Computed values

GGA-PBEsol run on SrHfZn3CdSb4 (space group No. 6) finished: E_f = -0.2 eV atom⁻¹
LDA run on HfTaS2Te2 (space group No. 10) (remark: doubtful: it includes the strain energy of another functional's geometry) finished: E_f = -1.0 eV atom⁻¹
HSE run on Li2Mn3NbO8 (space group No. 12) finished: computed energy of the lowest unoccupied state relative to the highest occupied state = 1.881 eV, largest atomic spin magnetic moment = 3.760 Bohr magnetons
GGA-PBEsol run on Ga2LuAlO6 (space group No. 146) finished: hole eff. mass (directional harmonic avg.) = 1.803 m_0, VRH shear modulus G = 85.16 GPa, VRH Young's modulus = 223.3 GPa, highest zone-center phonon frequency of the computed cell = 665.9 1/cm, VRH Poisson's ratio = 0.311, polycrystalline longitudinal sound velocity = 6.623 km/s